Relaxed structures from a DFT study of the reaction SiH3N(CH3)2* → N(CH3)2* + SiH3* on Si-terminated tetragonal MoSi2(112) precovered with 4.0 N(CH3)2 per nm²

They can include metastable forms and reference structures, such as a clean host or a free molecule. Learned potentials proposed many of the starting structures, and made any amorphous part.

A slab (C10H30Mo24N5Si60), relaxed in rev-vdW-DF2 with the first 48 atoms held:
129
Lattice="12.8556 0 0 -3.222 9.6417 0 0 0 25" pbc="T T F"
Si 3.178 3.18 6
Si 9.606 3.18 6
Si -0.039 6.394 6
Si 6.389 6.394 6
Si 3.172 9.608 6
Si 9.6 9.608 6
Si 5.609 2.397 6.673
Si 12.036 2.397 6.673
Si 2.392 5.611 6.673
Si 8.82 5.611 6.673
Si -0.825 8.825 6.673
Si 5.603 8.825 6.673
Mo 1.581 1.583 7.321
Mo 8.009 1.583 7.321
Mo 4.793 4.797 7.321
Mo 11.22 4.797 7.321
Mo 1.576 8.011 7.321
Mo 8.004 8.011 7.321
Si 3.982 0.769 7.968
Si 10.41 0.769 7.968
Si 0.765 3.983 7.968
Si 7.193 3.983 7.968
Si 3.977 7.197 7.968
Si 10.404 7.197 7.968
Si 3.196 3.199 8.641
Si 9.624 3.199 8.641
Si -0.02 6.413 8.641
Si 6.407 6.413 8.641
Si 3.191 9.627 8.641
Si 9.619 9.627 8.641
Mo 5.597 2.385 9.289
Mo 12.024 2.385 9.289
Mo 2.38 5.599 9.289
Mo 8.808 5.599 9.289
Mo -0.836 8.813 9.289
Mo 5.591 8.813 9.289
Si 1.57 1.571 9.937
Si 7.997 1.571 9.937
Si 4.781 4.785 9.937
Si 11.209 4.785 9.937
Si 1.564 7.999 9.937
Si 7.992 7.999 9.937
Si 4 0.787 10.609
Si 10.428 0.787 10.609
Si 0.784 4.001 10.609
Si 7.212 4.001 10.609
Si 3.995 7.215 10.609
Si 10.423 7.215 10.609
Mo 3.196 3.203 11.249
Mo 9.622 3.197 11.244
Mo 6.399 6.414 11.244
Mo -0.022 6.413 11.256
Mo 3.195 9.62 11.26
Mo 9.618 9.631 11.26
Si 2.4 5.619 11.841
Si 5.623 2.394 11.874
Si 12.041 2.4 11.866
Si 8.83 5.62 11.863
Si -0.818 8.824 11.875
Si 5.615 8.828 11.869
Si 1.569 1.587 12.749
Si 4.797 4.803 12.71
Si 1.558 8.03 12.749
Si 7.995 1.584 12.764
Si 11.203 4.79 12.765
Si 7.979 8 12.781
Mo 4.004 0.799 13.123
Mo 10.438 0.805 13.146
Mo 0.799 4.016 13.147
Mo 7.226 4.02 13.128
Mo 10.417 7.221 13.131
Mo 4.013 7.229 13.159
Si 3.156 3.181 13.817
Si 9.549 3.188 13.823
Si 6.36 6.387 13.831
Si 9.547 9.61 13.843
Si -0.115 6.439 13.851
Si 3.132 9.64 13.853
Si 2.315 5.761 14.277
Si 11.947 2.614 14.487
Si 5.499 2.664 14.482
Si 8.795 5.751 14.486
Si 5.579 8.984 14.491
Si -0.97 9.105 14.485
H 1.126 8.327 16.138
N 5.498 2.604 16.235
N -0.91 2.737 16.227
N 8.817 5.697 16.223
N 5.64 8.765 16.224
N -0.827 9.108 16.23
H 7.487 1.907 16.301
H 0.994 3.627 16.289
H 10.549 6.882 16.342
H 7.665 9.34 16.311
H 7.06 4.541 16.409
H 3.678 8.023 16.436
H 10.029 1.897 16.496
H 0.523 0.357 16.606
H 3.556 3.358 16.559
C 6.558 1.854 16.889
C 4.653 7.975 16.941
C 0.322 8.495 16.872
C 6.937 8.752 16.888
H 6.297 0.782 17.004
C 4.273 2.659 17.016
C 0.136 3.439 16.95
C 7.851 4.982 17.033
C 9.871 6.317 17
H 4.946 6.905 17
H 7.329 7.721 16.971
H 3.779 1.671 17.103
C 10.815 2.403 17.074
C -1.827 9.608 17.153
H -0.221 4.415 17.337
H 0.062 7.516 17.327
H 10.381 3.315 17.527
H 10.466 5.561 17.55
H 8.335 4.168 17.605
H 0.724 9.142 17.674
H 1.803 0.794 17.766
H 0.48 2.84 17.815
H 7.375 5.661 17.769
H 9.446 7.009 17.752
H -2.174 8.822 17.85
H 11.124 1.737 17.901
H 6.759 2.266 17.895
H 6.858 9.177 17.905
H 4.497 3.026 18.034
H 4.538 8.356 17.973
